Computed values

crystal & system & functional & remark & result \\
\hline
free-standing Hf$_{0.5}$Zr$_{0.5}$O$_{2}$ slab (parent phase: polar orthorhombic Pca21, orientation: (101), cation layers: 8) & polar axis: c, ordering: alternate Hf/Zr planes, positive face: F⁻ added, negative face: O → F, count on each face: 1 per 37 Å² cell & r²SCAN+rVV10 & not checked against measurements & mean cation Bader charge Q$_{B}$ in cation layer 1 from the positively polarised surface 2.62 e; mean cation Bader charge Q$_{B}$ in cation layer 2 from the positively polarised surface 2.66 e; mean cation Bader charge Q$_{B}$ in cation layer 3 from the positively polarised surface 2.67 e; mean cation Bader charge Q$_{B}$ in cation layer 4 from the positively polarised surface 2.67 e; mean cation Bader charge Q$_{B}$ in cation layer 5 from the positively polarised surface 2.67 e; mean cation Bader charge Q$_{B}$ in cation layer 6 from the positively polarised surface 2.67 e \\
substrate-free HfO$_{2}$ film 8 cation layers thick, cut parallel to the (011) plane of the monoclinic P21/c crystal & after adsorption of 1 H$_{2}$O per 37 Å² on each of the two surfaces & r²SCAN+rVV10 & not checked against measurements & average Bader charge on the cations of cation plane 1, counting inwards from the surface (mean of the two sides) 2.64 e; average Bader charge on the cations of cation plane 2, counting inwards from the surface (mean of the two sides) 2.65 e; average Bader charge on the cations of cation plane 3, counting inwards from the surface (mean of the two sides) 2.65 e; average Bader charge on the cations of cation plane 4, counting inwards from the surface (mean of the two sides) 2.65 e \\
free-standing ZrO$_{2}$ slab (parent phase: polar orthorhombic Pca21, orientation: (001), cation layers: 4) & c as the polar axis, unpassivated, surface polarity assigned as cleaved & r²SCAN+rVV10 & not checked against measurements; the film left that phase as it relaxed, and what it became depends on the search & mean cation Bader charge Q$_{B}$ in cation layer 1 from the positively polarised surface 2.60 e; mean cation Bader charge Q$_{B}$ in cation layer 2 from the positively polarised surface 2.66 e; mean cation Bader charge Q$_{B}$ in cation layer 3 from the positively polarised surface 2.66 e; mean cation Bader charge Q$_{B}$ in cation layer 4 from the positively polarised surface 2.60 e \\